DFT results

When a nearest-neighbor Fe_{Ga}–Hf_{Ga} pair in β-gallium oxide (global-minimum configuration found for each charge state) is calculated with r2SCAN meta-GGA (remark: the supercell may bias an open shell's anisotropy; not checked against measurements), the lowest eigenvalue of the elastic dipole tensor in charge state 0 (positive for lattice expansion) is 12.6 eV, the intermediate eigenvalue of the elastic dipole tensor in charge state 0 (positive for lattice expansion) is 12.9 eV and the elastic dipole tensor, max. principal value (q = 0, > 0 for expansion) is 15.3 eV. We ran r2SCAN meta-GGA on an O atom (bonded to 2 In and 1 Ga; to 3 In and 1 Ga without the defect; 2.86 Å from the defect) at interstitial H (charge -1; as a hydroxyl; nearest metals Ga at 2.5 Å, In at 2.5 Å, In at 2.7 Å, In at 2.7 Å and In at 2.8 Å) in amorphous In-Ga oxide (In:Ga = 1:1) (remark: such values missed their lab check; a learned potential made the glass; it may ionize in a larger cell; metals trap two of the electrons, and in HSE06 such forms are almost never as stable as charge +1; includes a lasting rearrangement of the glass) and found that its ¹⁷O quadrupole coupling constant (C_Q) is -3.38 MHz and its EFG asymmetry parameter η is 0.74. When a nearest-neighbor Si_{Al}–H_{i} pair in theta-alumina (charge state 0, C1 symmetry) is calculated with r2SCAN meta-GGA, the Si–H bond length at the defect is 1.500 Å and the net μ_spin is 0 Bohr magnetons. We ran r2SCAN-D4//ωB97X-D3(BJ) on gaseous RhCp(NCMe) (name: (acetonitrile)(cyclopentadienyl)rhodium) (remark: not checked against measurements; the ion may have a lower form) and found that its EA_ad is 1.12 eV.